| Formula | Symmetry | Case | Theory | Remark | Result |
|---|---|---|---|---|---|
| adsorbed SiI3 on Si/Ti-terminated Ti5Si3(0001) | - | - | RPBE//rev-vdW-DF2 | the same calculation in rev-vdW-DF2 missed its lab check; its magnetic state may differ from rev-vdW-DF2's; the program warned about an electronic state; some starts fell apart, so it may be short-lived | ΔE_f (vs. HI(g), SiH4(g), H2(g)) -3.83 eV |
| OH* dissociation to H* and O* on the Si-terminated CoSi2(111) surface | - | - | RPBE//rev-vdW-DF2 | - | transition-state energy relative to the adsorbed reactant 1.05 eV |
| gas-phase reaction Al(CH3CH(CH3)O)Cl2 → Al(CH3)Cl2 + CH3CHO | - | - | transition-state theory on CCSD(T)//PBE0-D3(BJ) with Lindemann falloff | the same calculation in ωB97M-V missed its lab check on main-group rates; the saddle lies below the separated products | log10 k(T, p) in s⁻¹ for T = 300 °C, p = 100 Pa, bath gas N2 -0.4 |
| atomic H adsorbed on Al/Ni-terminated NiAl(110) precovered with 4.3 CN per nm² | - | 0.94 nm² cell | rev-vdW-DF2 | the search may have missed a lower arrangement of the layer | net charge of the adsorbed species by Bader analysis -0.41 e; ΔΦ_ads -0.03 eV; upper end of the adsorbate's harmonic vibrational spectrum 1166 cm^-1 |
| gas-phase reaction Mo(OMe)4 → Mo(OMe)3 + OMe | - | - | a collision-limit estimate on CCSD(T)//PBE0-D3(BJ) | not checked against measurements; a ground state's spin is unsure | log10(k∞,max/s⁻¹) at 200 °C -15.3; log10(k∞,max/s⁻¹) at 300 °C -9.2; log10(k∞,max/s⁻¹) at 400 °C -4.9 |
| Ag diffusion in bulk fcc Cu | - | - | r²SCAN | this method missed its lab check | substitutional Ag energy relative to the most stable Ag site there 0.00 eV; energy of the Ag_Cu–V_Cu pair relative to the most stable Ag state there 1.00 eV |
| isolated neutral O–Re atom pair | - | lowest electronic state identified | scalar-relativistic r2SCAN | - | E(HOMO) at a distance of 0.5 Å -2.87 eV; E(HOMO) at a distance of 0.6 Å -2.87 eV; E(HOMO) at a distance of 0.7 Å -3.39 eV; E(HOMO) at a distance of 0.8 Å -3.71 eV; E(HOMO) at a distance of 0.9 Å -3.78 eV; E(HOMO) at a distance of 1 Å -4.33 eV |
| Cl-for-N substitution in a metal-insulator-metal structure (TiN(111) electrodes, orthorhombic Hf0.5Zr0.5O2, 5.6 excess O per nm²) | - | 0.9 Å deep in the electrode from interface 1, site with 6 Ti nearest neighbours, areal density 6.3×10¹³ cm⁻² | GGA-PBEsol | one site in one model; not checked against measurements | formation energy at the Fermi energy of the electrode, using Cl2 and N2 molecules as chemical potential references 4.19 eV |
| reaction Ru(chd)(CO)3* → Ru(chd)(CO)2* + CO* on Ru(0001) precovered with 7.5 O per nm² | - | 1.59 nm² cell, chd: 1,3-cyclohexadiene | optB88-vdW//rev-vdW-DF2 | the same calculation in rev-vdW-DF2 missed its lab check on clean surfaces' barriers | transition-state energy relative to the adsorbed reactant 0.41 eV; TS energy vs. gas-phase reactant -2.01 eV; transition-state destabilization relative to the clean surface, both energies referenced to the gas (positive = less stable) 1.33 eV |
| aqueous [CdF(H2O)5]⁺ | - | octahedral, singlet | ωB97M-V/SMD//B3LYP-D4 with no outer waters | - | IAO net charge q(Cd) 1.60 e; intrinsic atomic orbital (IAO) partial charge of the F ligand -0.89 e; ⟨q_IAO⟩ of the H₂O ligands 0.06 e; most positive IAO partial charge among the hydrogen atoms 0.430 e |
| HBr/wz-ZnO(10-10) adsorption system (6.0 molecules nm⁻², initially bare surface) | - | removal of one surface atom as ZnBr2(g), 1.34 nm² supercell | HSE06//r2SCAN+rVV10 | not checked against measurements; a rebuilt layer, which a real surface needn't reach; an upper bound | lowest-energy removal cost among the sites examined, any ligands taken off the surface 0.76 eV |
| α-cristobalite SiO2(101) with 4.9 single Si-OH groups per nm² | - | etch step (*O)2(*S)SiF + H2O(g) → (*O)(*S)SiF(OH) + *OH (H2O breaking the Si-O back bond; S in place of one of the site's O neighbours), 1.63 nm² supercell | transition-state theory on r2SCAN+rVV10 | this method missed its lab check on barriers | log10(rate/s⁻¹) per free site, from the gas at 1 Torr and 25 °C -17.6; log10(rate/s⁻¹) per free site, from the gas at 1 Torr and 250 °C -9.3; log10(rate/s⁻¹) per free site, from the gas at 1 Torr and 600 °C -4.7; common logarithm of the elementary-step rate constant in s⁻¹ at 25 °C, referenced to the adsorbed state -17.3; common logarithm of the elementary-step rate constant in s⁻¹ at 250 °C, referenced to the adsorbed state -4.8; common logarithm of the elementary-step rate constant in s⁻¹ at 600 °C, referenced to the adsorbed state 1.8 |
| D022 Al3Nb | I4/mmm | D022 structure | r²SCAN | not checked against measurements | (ρ₀λ)_a, constant mean free path 87.8 ×10⁻¹⁶ Ω m²; c-axis ρ₀λ figure of merit in the constant-mean-free-path approximation 62.9 ×10⁻¹⁶ Ω m²; directionally averaged resistivity–mean free path product, constant-λ approximation 77.6 ×10⁻¹⁶ Ω m² |
| gas-phase reaction Sn(OMe)4 → SnH(OMe)3 + HCHO | - | - | transition-state theory on PBE0-D3(BJ) | not checked against measurements | log10 of the high-pressure-limit rate constant in s⁻¹ at 200 °C -9.6; log10 of the high-pressure-limit rate constant in s⁻¹ at 300 °C -5.6; log10 of the high-pressure-limit rate constant in s⁻¹ at 400 °C -2.7 |
| initially bare Si0.5Ge0.5(100), with buckled dimers (p(2×2)), after adsorbing 13.1 Br per nm² | - | removal of one surface atom as GeBr4(g), 1.23 nm² supercell | RPBE//r2SCAN+rVV10 | not checked against measurements; a rebuilt layer, which a real surface needn't reach; an upper bound; one random arrangement of the alloy | lowest-energy removal cost among the sites examined, any ligands taken off the surface -0.47 eV |
| the gas-phase reaction ZnH(OMe) → Zn + MeOH | - | - | transition-state theory on CCSD(T)//PBE0-D3(BJ) | not checked against measurements | log10 of the high-pressure-limit rate constant in s⁻¹ at 200 °C -14.1; log10 of the high-pressure-limit rate constant in s⁻¹ at 300 °C -9.2; log10 of the high-pressure-limit rate constant in s⁻¹ at 400 °C -5.8 |
| pristine W(110) | - | reaction HfCp2Me2 → C12H15Hf* + H* (by C-H scission; HfCp2Me2 = bis(cyclopentadienyl)dimethylhafnium), 1.13 nm² slab cell, gas phase at 10 Pa | transition-state theory on optB88-vdW//r2SCAN+rVV10 | r2SCAN+rVV10 missed its lab check on sticking probabilities; a higher saddle may lie on the way; a lower path may exist; other bonds change too; with estimated vibrations | lg(k_rev/s⁻¹), T = 250 °C -13.9 |
| clean amorphous HfO2 surface | - | reaction Hf(CF3COO)* + CF3COOH(g) → Hf(CF3COO)2* + H* (on O) at a top Hf atom (originally bonded to 5 O), 1.19 nm² supercell | ωB97M-V//r2SCAN+rVV10 | not checked against measurements; a state may be metastable; one patch of a glass that a learned potential made | ligand-uptake reaction energy -2.49 eV |
| gas-phase reaction HfCl3(OMe) → HfCl3 + OMe | - | - | PBE0-D3(BJ) | not checked against measurements | BDE at 298 K 491.0 kJ mol⁻¹; entropy change of the reaction at 298 K and 1 bar 163 J/(mol K) |
| IGZO | R3m | Ce substituting for In (CeIn) | HSE | not checked against measurements | 0–0 transition energy for hole capture starting from charge state 0 2.70 eV; lattice relaxation energy for hole capture by the 0 charge state 1.06 eV; mean phonon energy ħω for hole capture at q = 0 64 meV; lower-bound Huang-Rhys factor for capture of a hole by the defect with charge 0 16.6; classical barrier for nonradiative hole capture in charge state 0 0.63 eV; PL band maximum ħω_max for radiative capture of a VBM hole in charge state 0 1.64 eV |
| (110) surface of molybdenum with a 2×1 superstructure of oxygen in threefold hollows at half-monolayer coverage | - | surface Mo atom (bonded to 2 O and 10 Mo, and to Cl of the adsorbate; 1.1 Å below the adsorbate-free surface's top heavy atom) beside reacted MoOCl4 (split into Cl3MoO (on Mo and O) and Cl (on Mo)), surface concentration Γ = 0.89 nm⁻² | PBEsol ΔSCF on r2SCAN+rVV10 geometries | its lab check passed, but had no case like this; other products may be lower | Mo 3d5/2 BE (vs. E_F, one-point calibration to experiment) 228.29 eV; binding energy offset of the molybdenum 3d5/2 photoemission peak from the substrate's own peak 0.40 eV |
| gas-phase dissociative electron attachment e⁻ + Hf(MeCp)(NMe2)3 → Hf(NMe2)3 + MeCp⁻ | - | - | ωB97M-V//ωB97X-D3(BJ) | not checked against measurements | thermodynamic energy threshold E_thr at 0 K 2.82 eV |
| 5-layer stack of BN in Ab Bc Ab Ca Ab stacking | - | stacking written from the bottom layer up, anion sites capitalized | rev-vdW-DF2 | not checked against measurements | lattice constant (fixed at the monolayer value) 2.509 Å; interlayer binding energy per van der Waals gap 21.32 meV Å⁻²; electrostatic potential jump from the vacuum below to the vacuum above -8.0 mV; out-of-plane 2D polarisation (positive upwards) -0.071 pC/m |
| HfO2:(La,F) in the polar Pca2₁ phase, 3.12% cation-site La and 1.56% anion-site F | - | unstressed, a single quasi-random Hf31LaO63F supercell, uniform P reversal in which polar and spacer layers trade places | r2SCAN+rVV10 | - | anion switching displacement relative to the cations (mean) 0.565 Å; path-averaged effective charge of an anion -1.93 e |